Computed values

[r2SCAN] MgCuBi in P6_3mc: average interband ε₂ between 800 and 2500 nm = 12
[r2SCAN] Mn6Si2B in P-62m: average interband ε₂ between 800 and 2500 nm = 27
[r2SCAN] MgIrGa in P-6m2: average interband ε₂ between 800 and 2500 nm = 6.6
[r2SCAN] ScRu2Sn2 in Pmmn: average interband ε₂ between 800 and 2500 nm = 33
[r2SCAN] CaCuAu11 in C2/m: average interband ε₂ between 800 and 2500 nm = 41
[r2SCAN] TaAu8 in I4/mmm: average interband ε₂ between 800 and 2500 nm = 48
[r2SCAN] SrAg2Au3 in Cmcm: average interband ε₂ between 800 and 2500 nm = 33
[r2SCAN] Y2MgIn2 in P4/mbm: average interband ε₂ between 800 and 2500 nm = 29
[r2SCAN] Mg2Pt9Au in P4/mmm: average interband ε₂ between 800 and 2500 nm = 60
[r2SCAN] Y2GaAl in Fm-3m: average interband ε₂ between 800 and 2500 nm = 22
[r2SCAN+rVV10] Au2AsTe in Cm: average interband ε₂ between 800 and 2500 nm = 19
[r2SCAN] Sc2InO in Cmcm: average interband ε₂ between 800 and 2500 nm = 25
[r2SCAN] BaAu6Ge3 in R3: average interband ε₂ between 800 and 2500 nm = 38
[r2SCAN] BaPdZnSn2 in I-4m2: average interband ε₂ between 800 and 2500 nm = 16
[r2SCAN] SrRh2Cu4 in I4/mmm: average interband ε₂ between 800 and 2500 nm = 36
[r2SCAN] Nb14MoAl in P4/mmm: average interband ε₂ between 800 and 2500 nm = 59
[r2SCAN] Y8Si3PS4 in R-3m: average interband ε₂ between 800 and 2500 nm = 8.7
[r2SCAN] Mg4IrPtGe2 in P-6m2: average interband ε₂ between 800 and 2500 nm = 17
[r2SCAN+U] 2H-silver nickelate in P6_3/mmc: average interband ε₂ between 800 and 2500 nm = 6.8
[r2SCAN] Zr3Co2IrGa3 in P-62m: average interband ε₂ between 800 and 2500 nm = 22
[r2SCAN] ScZrAs2 in I4_1/amd: average interband ε₂ between 800 and 2500 nm = 13
[r2SCAN] Y3RhIr2ZnSn2 in Amm2: average interband ε₂ between 800 and 2500 nm = 38
[r2SCAN] Y2Ni5Cu5 in Pmmm: average interband ε₂ between 800 and 2500 nm = 52
[r2SCAN] MgIrSb in F-43m: average interband ε₂ between 800 and 2500 nm = 16
[r2SCAN] YSc2P3 in Immm: average interband ε₂ between 800 and 2500 nm = 7.4
[r2SCAN] Ti2WZn in P4/mmm: average interband ε₂ between 800 and 2500 nm = 33
[r2SCAN+rVV10] TaTeSe in P21/m: average interband ε₂ between 800 and 2500 nm = 17
[r2SCAN] HfRuGa5 in P4/mmm: average interband ε₂ between 800 and 2500 nm = 27
[r2SCAN] SrCoRuP2 in I-4m2: average interband ε₂ between 800 and 2500 nm = 18
[r2SCAN] Zr2Pt9Sn in P4/mmm: average interband ε₂ between 800 and 2500 nm = 26
[r2SCAN] V2CoAl in I4/mmm: average interband ε₂ between 800 and 2500 nm = 39
[r2SCAN] La4C2N5 in C2/m: average interband ε₂ between 800 and 2500 nm = 6.2